Calculated properties

Compound	Space group	Functional	Result
Mo<sub>2</sub>CoNi	Pmm2, no. 25	r²SCAN	incompressibility 238 GPa
Pd<sub>4</sub>PtBi	C2/m, no. 12	r²SCAN	Fermi-level density of states g(E<sub>F</sub>) in the presence of SOC 0.57 per eV per atom
ThMgIr<sub>2</sub>H<sub>6</sub>	R-3m, no. 166	r²SCAN	E<sub>form</sub> -0.5 eV atom⁻¹
AcScO3	Imma	r²SCAN	electron effective mass along the a axis 0.56 m0; conduction-band effective mass along c 0.93 m0; electron effective mass m<sub>e</sub>* along the b direction 4.2 m0
CrRhTaO<sub>6</sub>	P4<sub>2</sub>nm, no. 102	r2SCAN+U	magnetization 0.24 T; spin polarisation P(E<sub>F</sub>) 100 %
Y<sub>2</sub>ScRu	Pnma, no. 62	r²SCAN	real part of the dielectric function at 633 nm 3.1; absorptive part ε<sub>2</sub> of the complex permittivity for 633 nm light 20
Y<sub>5</sub>Rh<sub>4</sub>In	P4/mmm, no. 123	r²SCAN	L* 72; a* (CIELAB colour) 5; yellowness (b*) 4; chroma (C*<sub>ab</sub>) 6
Na<sub>9</sub>FeMo<sub>6</sub>O<sub>24</sub>	R-3, no. 148	r2SCAN+U shifted to the HSE06 gap	n<sub>∞</sub> 1.83; ion-clamped dielectric constant 3.37; n at 589 nm 1.88; long-wavelength birefringence 0.015; birefringence at 589 nm 0.016; V-number 27
Zr<sub>2</sub>MnFe	Fm-3m, no. 225	r²SCAN	L* 73; a* (CIELAB colour) 0.00; yellowness (b*) -1; chroma (C*<sub>ab</sub>) 1
Pd5PtSn2	Pbam	r²SCAN	L* 85; a* (CIELAB colour) -1; yellowness (b*) 3; chroma (C*<sub>ab</sub>) 3
vacancy-ordered double perovskite Cs<sub>2</sub>HfBr<sub>6</sub>	-	r2SCAN+SOC	spin-splitting energy ΔE (VB) 0.00 meV; valence-band linear Rashba/Dresselhaus spin-splitting coefficient 0.00 eV Å; energy separation of the spin-split conduction bands 0.00 meV; conduction band spin splitting parameter α<sub>c</sub> 0.00 eV Å
CaCo(SO<sub>4</sub>)<sub>2</sub>	C2/m, no. 12	r2SCAN+U	46 component of the elastic stiffness tensor in Voigt notation -10.9 GPa